mBEEF predicts that Y<sub>2</sub>PdGa [Fm-3m, no. 225] has a near-Fermi-level density of states (DOS, window half-width ≈ 0.4 eV) of 0.571 states/eV per atom. HSE12 gives Ru<sub>3</sub>Ir [Pmmn, no. 59] a calculated energy gap of 0.00 eV. r2SCAN+D3(BJ) predicts that a sheet of WMoS3Se [C2/m] (1 layer) has a mean nearest-neighbour distance of 2.422 Å, a geometric thickness (center to center of the outermost atoms) of 3.269 Å, an a-axis lattice constant of 3.202 Å and a length of lattice vector b of 5.546 Å. HSEsol predicts that a nanosheet of Hf<sub>2</sub>SnS<sub>5</sub>Se has an ionization potential of 6.90 eV. TM predicts that VCr2AlB4 [Pmmm] has a near-Fermi-level density of states (DOS, window half-width ≈ 0.4 eV) of 0.385 states/eV per atom. r2SCAN+rVV10 predicts that indium incorporated on the gallium sublattice in MnGa<sub>2</sub>SbO<sub>8</sub> [Cmmm, no. 65] (1 in every 4 substituted) has a near-Fermi-level density of states (DOS, window half-width ≈ 0.4 eV) of 0.302 states/eV per atom, a spin polarization near the Fermi level of 69.18 %, a total magnetization of the cell of 4.03 μB and a largest atomic spin magnetic moment of 2.451 μB. r2SCAN meta-GGA predicts that Sc<sub>2</sub>GeSe<sub>4</sub> [I4<sub>1</sub>/amd, no. 141] has an a-axis lattice constant of 7.992 Å and a lattice constant c of 11.31 Å. r2SCAN meta-GGA predicts that TaRuRhGe [I-4m2] has a near-Fermi-level density of states (DOS, window half-width ≈ 0.2 eV) of 0.250 states/eV per atom and a ⟨v<sub>F</sub>⟩ of 3.586 10⁵ m/s. AM05 predicts that the CaMg<sub>2</sub>P<sub>2</sub>O<sub>8</sub> (10-11) surface [P-3, no. 147] (thickness t = 11.5 Å) has an E<sub>vac</sub> − E<sub>CBM</sub> of 1.63 eV. r2SCAN meta-GGA predicts that the rutile-type SiO<sub>2</sub> (110) surface (thickness t = 8.9 Å) has a specific surface energy of 1.51 J m-2. In the lab, SiO2 (amorphous) shows a mean surface energy of 0.27 J/m² (surface enthalpy). TASK gives the ZrAu<sub>2</sub>Ga (110) surface [Fm-3m, no. 225] (thickness t = 9.3 Å) a near-Fermi-level density of states (DOS, window half-width ≈ 0.2 eV) of 0.616 states/eV per atom. DFT (PBEsol) gives a neutral Mg vacancy in Ba3MgAg3 [P-1] (28-atom cell, from the pure elements) an E<sub>form</sub> of 0.81 eV. SCAN+rVV10 predicts that W3MoS7Te [P3m1] has a calculated widest gap in the density of states around E<sub>F</sub> of 0.356 eV and a calculated energy separation between the highest filled and lowest empty states of 0.356 eV. HSE06 hybrid DFT predicts that As substituting for O (site 6 of 7) in Zn2SeMoO7 [P21] (1 in 28) has a calculated widest gap in the density of states around E<sub>F</sub> of 1.901 eV, a calculated energy separation between the highest filled and lowest empty states of 1.901 eV, a total magnetization of the cell of 1 μB and a largest atomic spin magnetic moment of 0.415 μB. DFT (PBEsol) gives the (100) surface of HfRu2Si2 [I4/mmm] (8.1 Å film) a specific surface energy of 2.60 J m-2. r2SCAN+rVV10 gives the (110) surface of Ga2Al3O8 [C2/m] (14.5 Å film) a near-Fermi-level density of states (DOS, window half-width ≈ 0.2 eV) of 0.436 states/eV per atom.